Computed values

Compound	Space group	Method	Remark	Formation energy [eV/atom]
CaNi2AlIn	I-4m2	AM05	doubtful: it includes the strain energy of another functional's geometry	-0.17
Ba2InSnP	P2_1/m	SevenNet-0 (machine-learned potential)	-	-0.81
AgCu7	P2/m	r2SCAN	doubtful: it includes the strain energy of another functional's geometry	0.07
Zr2HgAl	P4/mmm	RPA@r2SCAN	-	-0.38
Zn2Hg3Te5	I-4m2	PET-OMat-S+D3(BJ) (machine-learned potential)	-	-0.20
Ga3B3N4As2	Amm2	vdW-DF-cx	doubtful: it includes the strain energy of another functional's geometry	0.04
Hg2Mn6S7Se	P3m1	PBEsol	not the ground state	-0.30
NiAg4Al5	P3m1	PBEsol	-	-0.12
Pd2Cu2Sn	C2/m	MS-B86bl	-	-0.29
Mo3GaC2	P6_3/mmc	PET-OMat-S (machine-learned potential)	-	-0.08
Ti2FeCo2	Immm	r2SCAN	doubtful: it includes the strain energy of another functional's geometry	-0.10
Mn3Fe7Co2Pd2	P4mm	PBEsol	doubtful	0.05
RhPdP	P4/nmm	HSE06	-	-0.86
Zr2Pt2GaAl	P-6m2	SG4	-	-0.96
Rb2K2AuBr2Cl	P2/m	BEEF-vdW	-	-1.61
RuPdSi	P4/nmm	r2SCAN	-	-0.33